Calculated properties

1. bilayer of GaSe-type Ga2SSe (S-Ga-Ga-Se from the bottom) in AbbA BaaB stacking, stacking notation starts at the bottom, capitals mark anions: optB86b-vdW (remark: not checked against measurements) electrostatic potential step (vacuum above minus below) 493.4 mV, interlayer shear mode of rigid layers 13.7 cm-1, interlayer breathing mode of rigid layers 28.0 cm-1
2. reaction Ir(EtCp)(cod)* → Ir(cyclo[CCH2CH2CHCHCH2CH2CH])(EtCp)* + H* on Ir(211) precovered with 7.7 O per nm², 1.82 nm² cell, cod: 1,5-cyclooctadiene: r2SCAN+rVV10//rev-vdW-DF2 (remark: the same calculation in rev-vdW-DF2 missed its lab check on clean surfaces' barriers; the barrier may be too high, as the path starts above the reactants' lowest state) activation barrier from the adsorbed reactant 1.89 eV
3. reaction (Cp)* → cyclo[CCHCHCHCH]* + H* on Si-terminated hexagonal MoSi2(10-11): harmonic transition-state theory on RPBE//rev-vdW-DF2 log10 of the forward rate constant in s⁻¹ (200 °C) -2.5, log10 of the forward rate constant in s⁻¹ (300 °C) 0.1, log10 of the forward rate constant in s⁻¹ (400 °C) 1.9, log10 of the backward rate constant in s⁻¹ (300 °C, per site at unit coverages) -2.6
4. amorphous In-Ga oxide (In:Ga = 1:2), In atom (with a share of the trapped electrons; neighbours O at 2.19, 2.20, 2.23, 2.27 and 2.29 Å; nearest metal In at 2.83 Å; 2.08 Å from the defect) at an O vacancy holding one H (charge -1; as H on metal; the missing O was bonded to 2 In and 2 Ga; nearest metals In at 1.8 Å, Ga at 2.0 Å, In at 2.1 Å, Ga at 2.5 Å and Ga at 3.7 Å): LAK ΔSCF on r2SCAN geometries (remark: not checked against measurements; a learned potential made the glass; metals trap two of the electrons, and in HSE06 such forms are almost never as stable as charge +1; without the cell's charged background, about 0.2 eV higher per unit of positive charge) core-level In 3d binding-energy shift (relative to its element's mean in the defect-free film) -0.65 eV
5. vacancy-compensated Tb-doped Pca2₁ ZrO2, Tb on 12.5% of cation sites and vacancies on 3.12% of O sites, fully relaxed, single Zr28Tb4O62 SQS: r2SCAN+rVV10 (remark: a more distorted form of the stress-free polar phase is lower) density 6.226 g/cm³, effective polar phonon frequency 282 cm-1
6. gaseous Rh(allyl), name: (allyl)rhodium: binary-encounter-Bethe (BEB) theory on G0W0 levels//ωB97X-D3(BJ) (remark: not checked against measurements) electron-impact ionization rate coefficient (Maxwellian electrons, kT = 2 eV) 1.9e-15 m³/s, electron-impact ionization rate coefficient (Maxwellian electrons, kT = 3 eV) 9.2e-15 m³/s, electron-impact ionization rate coefficient (Maxwellian electrons, kT = 5 eV) 4e-14 m³/s, electron-impact ionization rate coefficient (Maxwellian electrons, kT = 10 eV) 1.6e-13 m³/s
7. Sn(NMe2)4 adsorbed on amorphous HfO2 with 6.7 F per nm², adsorbed without dissociation, 0.84/nm²: RPBE-D3//r2SCAN+rVV10 (remark: not checked against measurements; one small patch, and a learned potential made the glass; the surface is metastable, as it has a lower form) adsorption energy (negative if bound) -2.36 eV
8. vitreous Y2Si2O7, one Kr atom, at one cell's bottleneck, in a ring of 4 Y, 1 Si and 5 O atoms, centred 1.51 Å from the nearest atom of the undisturbed glass, closest contact Kr to O 2.53 Å: r2SCAN on r2SCAN+rVV10 geometries (remark: not checked against measurements; a learned potential made the glass; bonds of the glass change; counted from a lower form of the glass; a lower path may be missing) barrier to permeation (highest point of the easiest path through the glass, relative to the free gas) 5.00 eV, barrier to diffusion (highest point of the easiest path through the glass, relative to the lowest site) 3.54 eV
9. Al3InP4 (P-43m), Ta dopant on an Al site, ordered alloy: r2SCAN (remark: the spin is unsure) unpaired electrons (charge +2) 0.0, unpaired electrons (charge +1) 1, unpaired electrons (charge 0) 2, local moment on the Ta atom (charge +1, in its PAW sphere) 0.64 μB, local moment on the Ta atom (charge 0, in its PAW sphere) 1.15 μB
10. reaction Mo(cyclo[C(CH2)CHCHCHCHCH])(PhMe)* → Mo(PhMe)* + cyclo[C(CH2)CHCHCHCHCH]* on Mo(110) precovered with 9.1 O per nm², 1.75 nm² of surface per periodic cell: RPBE//rev-vdW-DF2 (remark: the saddle has no imaginary mode on a rigid slab; the saddle is mainly another motion than the bond's breaking) activation barrier from the adsorbed reactant 0.24 eV, reverse activation barrier from the separately adsorbed products 1.24 eV
11. Al3Ru2 (I4/mmm), Fe dopant on a Ru site, chemical-potential range limited by precipitation of the pure elements or by vacancies forming spontaneously, without other compounds as competing phases: r2SCAN (remark: not checked against measurements) solution energy (Ru-rich, Fe from bulk Fe) 1.40 eV, solution energy (Al-rich, Fe from bulk Fe) -0.51 eV
12. bare (101)-oriented anatase TiO2 substrate, ordered monolayer of the carboxylic acid C13H23F3O2 (R-COOH → RCOO* + H*, R = 12,12,12-trifluorododecyl, H* on a surface anion), molecular coverage 2.58 nm⁻², 1 per periodic cell: rev-vdW-DF2 (remark: not checked against measurements) reaction energy per molecule (from the uncoated surface and the gas, negative if favourable) -2.22 eV, reaction energy per area (from the uncoated surface and the gas, negative if favourable) -5.7 eV/nm²
13. beta-Ga2O3 (C2/m), C on O's site next to Zn on Ga's site, charge 0, spin 1/2, on the Ga site with 4 O at a mean 1.84 Å and the O site with 3 Ga at a mean 1.87 Å, about C1 symmetry, nucleus: Ga with 4 O at 1.92 to 2.18 Å and 1 C at 2.00 Å, 2.0 Å from the atom with the most spin: PBEsol on HSE06 geometries quadrupole coupling eQVzz/h of ⁶⁹Ga -39.7 MHz, net spin on the atom (in its Voronoi cell) 0.005 electrons
14. a-InZnO (In:Zn = 1:2), O atom (bonded to 2 In and 1 Zn at 1.93 to 2.12 Å), no defects, quench #7: r2SCAN with semicore states (remark: such values missed their lab check; a learned potential made the glass; the sign means little, as η is near 1) quadrupole coupling C_Q of ¹⁷O 5.17 MHz
15. cyclo[CH2CH2CHCHCH2CHCHCH]* → cyclo[CCHCH2CH2CHCHCH2CH]* + H* on Pt(111): optB88-vdW//rev-vdW-DF2 (remark: the same calculation in rev-vdW-DF2 missed its lab check) activation barrier from the adsorbed reactant 0.77 eV
16. a free-standing (110) film of 8 cation layers cut from cubic (fluorite, Fm-3m) CeO2, with 2 NH3 taken up on each face per 42 Å² cell: r2SCAN+rVV10 (remark: not checked against measurements) mean bond length in cation layer 1 (counted from the surface, mean of both faces) 2.287 Å, mean bond length in cation layer 2 (counted from the surface, mean of both faces) 2.353 Å, mean bond length in cation layer 3 (counted from the surface, mean of both faces) 2.347 Å, mean bond length in cation layer 4 (counted from the surface, mean of both faces) 2.350 Å
17. Si3Ge (P-4m2) with Sb on 1.56% of the Ge sites (1.9×10²⁰ cm⁻³), ordered alloy, periodic array of neutral dopants, at the undoped r2SCAN lattice, no spin-orbit coupling: LAK on r2SCAN geometries (remark: not checked against measurements) energy of the conduction valley at 0.33 of the way from Γ to Z relative to the band edge (undoped host) 0.156 eV, change on doping in the energy of the conduction valley at 0.33 of the way from Γ to Z relative to the band edge 0.018 eV
18. reaction CH3C(CH2)CH2* → tmm* + H* on Al/Cu-terminated η2-CuAl(001) (axes b < c < a), tmm: trimethylenemethane: RPBE//rev-vdW-DF2 (remark: not checked against measurements) reaction energy (each species adsorbed separately) -0.14 eV
19. Ga-for-Ni substitution in amorphous Ni55W45, averaged over the different sites: PBEsol on r2SCAN geometries (remark: the same calculation in r2SCAN missed its lab check; a learned potential made the glass; some hops end in hardly any well; only 2 sites gave a value; sites were chosen for an easy hop of the host's atom) activation energy of the vacancy hop relative to Ni's own (barrier difference less binding) -0.19 eV
20. amorphous Al2O3/amorphous SiO2 heterostructure, O atom (bonded to 3 Al at 1.72 to 1.91 Å; 2.6 Å from the defect's centre; 5.3 Å into the amorphous Al2O3 from the interface) at an O vacancy (charge +2; 5.2 Å into the amorphous Al2O3 from the interface) in a stack: PBEsol ΔSCF on HSE06 geometries (remark: atoms' shifts narrowly missed their lab check; one small model of the interface; includes a wider rearrangement of the stack) core-level O 1s binding-energy shift (relative to the mean line inside the amorphous Al2O3 without the defect) 0.60 eV, initial-state part of the O 1s shift (relative to the mean line inside the amorphous Al2O3 without the defect) 0.55 eV, final-state (screening) part of the O 1s shift (relative to the mean line inside the amorphous Al2O3 without the defect) 0.05 eV
21. BN (F-43m), Zr on B's site, neutral, 1 unpaired electron: r2SCAN distance from Zr to N (the 2 nearest N) 1.91 Å, distance from Zr to N (the 3rd to 4th nearest N) 1.98 Å
22. a-InZnO (In:Zn = 1:1), O atom (bonded to 2 In and 1 Zn; 2.89 Å from the defect) at an O vacancy holding two H (charge +2; as one H on metal and a hydroxyl; the missing O was bonded to 3 In; nearest metals In at 1.9 Å, In at 2.3 Å, In at 2.7 Å, Zn at 3.3 Å and Zn at 3.4 Å): r2SCAN (remark: not checked against measurements; a learned potential made the glass; includes a lasting rearrangement of the glass; without the cell's charged background, about 0.2 eV higher per unit of positive charge; with the core hole its sign may differ) initial-state O 1s binding-energy shift (relative to its element's mean in the defect-free film) -0.52 eV, initial-state O 1s binding-energy shift (relative to the same atom without the defect) -0.48 eV
23. amorphous mixed oxide of indium, gallium and zinc in the atomic proportions 5:1:3, Zn atom (bonded to 4 O; 3.01 Å from the defect) at an O vacancy holding one H (charge +1; as H on metal; the missing O was bonded to 3 In and 1 Zn; nearest metals Zn at 1.9 Å, In at 2.1 Å, In at 2.2 Å, In at 2.8 Å and Zn at 3.0 Å): LAK on r2SCAN geometries (remark: such values missed their lab check; a learned potential made the glass) quadrupole coupling C_Q of ⁶⁷Zn -26.8 MHz
24. 4H-SiC (P63mc), Y on Si's site, 4H polytype, quasi-cubic (k) Si site, neutral, 1 unpaired electron, averaged over directions: r2SCAN + T-matrix and Boltzmann transport (remark: this method missed its lab check; leaves out scattering by the defect's spin or reorientation; rough, as it's largely extrapolated to long waves; rough, as its electronic state depends on the k-points) lattice thermal conductivity at 300 K (1e21 defects/cm³) 43.8 W/(m K)
25. N5Ta4 (I4/m), Sb dopant on a N site, lowest-energy inequivalent site: optB86b-vdW on r2SCAN geometries (remark: not checked against measurements) solution energy (against bulk Sb and N2) 7.59 eV
26. Zr(NEtMe)4 adsorbed on bare TiN(111), ending in Ti, adsorbed without dissociation, 0.68/nm²: r2SCAN+rVV10 (remark: the slab's magnetism is unchecked; the slab's magnetism is probably much exaggerated; at best metastable, as a reacted form is lower in r2SCAN+rVV10) deformation energy of the surface 0.15 eV, deformation energy of the adsorbate 1.66 eV, interaction energy of the deformed adsorbate and surface -5.31 eV, nonlocal dispersion term of the adsorption energy -1.38 eV
27. 6-cation-layer rutile (P42/mnm) TiO2(110) slab in vacuum, 2×1 cell with bare faces: 2 La substituted for Ti, 1 V_O, 38 Å² cell, dopant layer = 2nd cation layer from the surface: r2SCAN+rVV10 (remark: not checked against measurements) mean effective coordination number of La 6.85, mean bond length of La 2.455 Å, mean Bader charge of La 2.17 e, shortest distance from La to La 3.84 Å, shortest distance from La to O vacancy 1.35 Å, mean change in the bond vectors far from the dopants 0.04 Å
28. NbSi2 (P6222), vacancy-mediated migration of K, on the Si sublattice, in a pair with one Si vacancy: r2SCAN (remark: not checked against measurements; activation energies built on it missed their lab check) migration barrier (along [001]) 2.27 eV, upper bound on the migration barrier (in all three dimensions) 2.79 eV, top of the highest hop in which the guest moves (above the lowest guest-vacancy pair) 2.26 eV
29. reaction Rh(C2H4)2(acac)* → Rh(C2H4)2* + acac* on Rh(111) precovered with 11.4 Al per nm², 1.57 nm² cell, acac: acetylacetonate: optB88-vdW//rev-vdW-DF2 (remark: the same calculation in rev-vdW-DF2 missed its lab check on clean surfaces' barriers; the layer has a lower arrangement that the search missed; the surface itself rearranges; the search may have missed a lower arrangement of the layer; the clean surface's value is doubtful; it binds differently on the clean surface) energy of the transition state less that on the clean surface, both relative to the gas -2.38 eV
30. slab of Si(100)-(2×1) with each dimer atom capped by one H and 0.8 caps per nm² subsequently exchanged for Br, recoil ejection of SiBr from the surface, individual trajectory after a 19.06 eV surface-normal kick toward the vacuum on SiBr as a whole, linked to the slab by 3 Si–Si bonds, its Si located 2.08 Å below the uppermost atom, 1.18 nm² cell at 0 K: r2SCAN molecular dynamics gain in potential energy (at 9.02 fs) 0.92 eV, gain in potential energy (at 18.4 fs) 2.66 eV, gain in potential energy (at 28.01 fs) 4.37 eV, gain in potential energy (at 37.96 fs) 5.54 eV, gain in potential energy (at 50 fs) 6.57 eV, gain in potential energy (at 60.77 fs) 7.41 eV
31. AlN(0001), with three F for every four top Al atoms, surface F atom (bonded to Al; level with the adsorbate-free surface's top heavy atom; one of 3 alike) beside intact adsorbed EtOH, coverage 1.00 per nm²: r2SCAN on r2SCAN+rVV10 geometries (remark: the slab has an unscreened polarization field; a bond of the surface opens) Bader charge of F (ground state) -0.86 e, Bader charge of F (with the core hole, counting its charge) -0.01 e, range of the initial-state F 1s shifts over the like atoms (highest less lowest) 0.20 eV
32. dicobalt hexacarbonyl tert-butylacetylene adsorbed on bare hexagonal La2O3(0001), adsorbed without dissociation, 0.83/nm²: r2SCAN+rVV10 shortest bond from adsorbate C to surface La 2.94 Å, shortest bond from adsorbate O to surface La 2.56 Å, shortest bond from adsorbate H to surface La 2.53 Å, shortest bond from adsorbate C to surface O 1.34 Å, largest change in Co-C bond length on adsorption 0.159 Å, largest change in C-O bond length on adsorption 0.097 Å